Calculated properties

1. Ba5Ta4O14 (Amm2): r2SCAN meta-GGA volume 15 Å³ per atom
2. W3MoC4 (P-6m2): DFT (PBEsol) volume 10 Å³ per atom